First-principles data

Crystal	Space group	System	Theory	Remark	Result
trigonal ordered W₀.₂₅Mo₀.₇₅N	P-3m1	Sb_{W}, 1 in 4	DFT (PBE)	-	density of states within about 0.4 eV of the Fermi energy 0.381 states/eV per atom
HfZrSe3Te	P3m1	Sb substituting for Te, 1 in 4	rev-vdW-DF2	-	density of states within about 0.4 eV of the Fermi energy 0.262 states/eV per atom
rhombohedral Nb₃CP₂	R32	-	r2SCAN meta-GGA	doubtful	density of states within about 0.4 eV of the Fermi energy 0.583 states/eV per atom
tetragonal CoNiSi₄	P4/mmm	-	DFT (PBE)	-	density of states within about 0.4 eV of the Fermi energy 0.202 states/eV per atom
tetragonal LiFeP	P4/nmm	Sb_{P}, 12.5% Sb	AM05	-	density of states within about 0.4 eV of the Fermi energy 0.533 states/eV per atom
tetragonal HfTaSi₂	P4/mmm	-	r2SCAN meta-GGA	-	density of states within about 0.4 eV of the Fermi energy 0.466 states/eV per atom
Ta3Nb3Ru2C4	P-3m1	-	DFT (PBE)	-	density of states within about 0.4 eV of the Fermi energy 0.554 states/eV per atom
trigonal ScFeGe	P31m	Ru_{Fe}, 1 in 9	DFT (PBE)	-	density of states within about 0.4 eV of the Fermi energy 0.868 states/eV per atom; spin polarisation in the vicinity of the Fermi level -39.95 %; net spin magnetic moment per cell 14.72 μ_B; maximum local spin moment 2.142 μ_B
Nb2Rh5Cu2Al5	P4mm	-	DFT-LDA	doubtful: the average over energy may be far from the value at the Fermi level itself, and can even change the other way	density of states within about 0.4 eV of the Fermi energy 0.448 states/eV per atom
SiSn	R3m	P substituting for Si (next to 4 Sn), 6.25% P	DFT (PBEsol)	-	density of states within about 0.4 eV of the Fermi energy 0.196 states/eV per atom
tetragonal HfNbSiGeO₈	I-4m2	-	vdW-DF-C09	-	density of states within about 0.4 eV of the Fermi energy 0.330 states/eV per atom
ZrTi3GaAl3	Pm	-	DFT (PBE)	-	density of states within about 0.4 eV of the Fermi energy 0.828 states/eV per atom; mixing energy relative to Ti₄GaAl₃ and Zr₄GaAl₃ in the Pmmm structure 19.29 meV atom⁻¹
1T-TiSe₂	P-3m1	under -3.6% of biaxial strain in the (0001) plane	GFN1-xTB (tight binding)	doubtful: it relaxed to a cell whose proportions differ from the given one's by over 8%	density of states within about 0.4 eV of the Fermi energy 0.716 states/eV per atom
Fe9CoPt2	P2/m	-	DFT-LDA	-	density of states within about 0.4 eV of the Fermi energy 1.037 states/eV per atom; spin polarisation in the vicinity of the Fermi level -31.17 %; maximum local spin moment 2.608 μ_B
hexagonal MoNbS₂Se₂	P-6m2	neutral V_{Mo}, 24-atom cell	vdW-DF-C09	-	density of states within about 0.4 eV of the Fermi energy 0.783 states/eV per atom
hexagonal TaMoS₂Se₂	P-6m2	As_{Se}, 1 in 8	PBE+D3(BJ)	doubtful	density of states within about 0.4 eV of the Fermi energy 0.515 states/eV per atom